First-principles data

According to DFT (PBEsol), Hg$_3$Zr$_2$ [I4/mmm, No. 139] has a formation energy of -0.26 eV per atom.

According to r2SCAN meta-GGA, CuAc$_2$LiO$_2$Se$_2$ [P-4m2, No. 115] has a formation energy of -2.45 eV per atom.

At the r2SCAN meta-GGA level, Al$_4$Tl$_8$Si$_2$Te$_3$Se$_{11}$ [P1, No. 1] shows a formation energy of -0.68 eV per atom.

According to r²SCAN+rVV10, MgZn3Po4 [P-43m] has a formation energy of -0.37 eV per atom.

According to HSE06 hybrid DFT, MgO [Fm-3m] has a formation energy of -2.80 eV per atom. In experiments on MgO (Fm-3m), the formation enthalpy is -143.84 kcal/mol (fcc, 298 K).

According to r2SCAN meta-GGA, Rh$_7$Hf$_6$As$_3$Te$_4$ [R3, No. 146] has a formation energy of -0.93 eV per atom.

At the r2SCAN meta-GGA level, PdV$_2$ [Fmmm, No. 69] shows a formation energy of -0.16 eV per atom.

At the r2SCAN meta-GGA level, V$_3$TlO$_8$ [Cmcm, No. 63] shows a formation energy of -2.32 eV per atom.